formula & system & functional & result \\
\hline
α-cristobalite SiO2(101) with 4.9 F per nm² & etch step (*O)2SiF2 + H2O(g) → (*O)SiF2(OH) + *OH (H2O breaking the Si-O back bond; once the site has reacted with 1 HF), 1.63 nm² cell & r2SCAN+rVV10 & Si-O distance at the transition state (a bond that the reaction forms) 1.75 Å; O-H distance at the transition state (a bond that the reaction forms) 1.21 Å; scissile O–H bond length in the transition structure 1.21 Å; scissile Si–O bond length in the transition structure 1.90 Å; lower bound on the imaginary frequency of the transition state 985 cm-1 \\
Si(111), with one H on each top Si atom & etch step (*Si)SiF3 + H2O2(g) → *Si(OH) + SiF3(OH)(g) (H2O2 breaking the last Si-Si back bond; once the site has reacted with 2 HF), 1.15 nm² cell & r2SCAN+rVV10 & Si-O distance at the transition state (a bond that the reaction forms, shorter of two) 2.86 Å; Si-O distance at the transition state (a bond that the reaction forms, longer of two) 3.03 Å; O···O separation in the transition state, a bond that is broken 1.70 Å; Si···Si separation in the transition state, a bond that is broken 2.60 Å; lower bound on the imaginary frequency of the transition state 590 cm-1 \\